We ran transition-state theory on optB88-vdW//r2SCAN+rVV10 (no better than guessing on published processes) on the initial uptake of HfCl4 after the inhibitor (dimethylamino)trimethylsilane (100 Pa; a full layer wherever it stays) on bare Cu(111) versus bare amorphous Al2O3 (precursor at 10 Pa) (remark: r2SCAN+rVV10 missed its lab check on sticking probabilities; first steps on ideal surfaces, not a film's selectivity; one patch of a glass that a learned potential made; the limits are for a further step that takes 1 s or no time; this approach missed its lab check on selectivity; uptake on bare Al2O3 may be too high) and found that its lower limit of log10 of the uptake rate on Cu(111) over that on bare Al2O3 (150 °C) is -8.1, its lower limit of log10 of the uptake rate on Cu(111) over that on bare Al2O3 (250 °C) is -9.6, its lower limit of log10 of the uptake rate on Cu(111) over that on bare Al2O3 (350 °C) is -10.6, its upper limit of log10 of the uptake rate on Cu(111) over that on bare Al2O3 (150 °C) is 0.0, its upper limit of log10 of the uptake rate on Cu(111) over that on bare Al2O3 (250 °C) is 0.0 and its upper limit of log10 of the uptake rate on Cu(111) over that on bare Al2O3 (350 °C) is 3.7.